Computed values

1. CuSrF4(100) in No. 140: r2SCAN+U+rVV10 surface energy σ 0.72 J/m²
2. LaFeAl4 in Pmma: r²SCAN volumetric mass density 4.53 g cm⁻³, energy above the convex hull of competing phases 28 meV atom⁻¹, cohesive energy (E_coh) 4.21 eV atom⁻¹, N(EF) 0.36 per eV per atom
3. ZnTiF6 in R-3: HSE calculated minimum direct band gap 6.60 eV
4. PtNiF6(01-12) in No. 148: r2SCAN+rVV10 (remark: may be polar) surface energy σ 1.26 J/m²